{"formula": "amorphous SiO₂ with 4.1 OH/nm²", "case": "reaction Ru(tmm)(CO)3 → Ru(tmm)(CO)2* + CO (Ru(tmm)(CO)3 = tricarbonyl(trimethylenemethane)ruthenium) at a full inhibitor layer of 1,2,4-triazole (bound by triazole + OH* → C2H2N3* + H2O; 3.4 per nm²), less one molecule per cell,, at a gas pressure of 10 Pa, in a 1.45 nm² simulation cell", "xc": "transition-state theory on ωB97M-V//r²SCAN+rVV10", "remark": "not checked against measurements; one patch of a glass that a learned potential made; the slab has a lower form; with estimated vibrations", "log10(k/s⁻¹) from the adsorbed state at 250 °C": -4.7}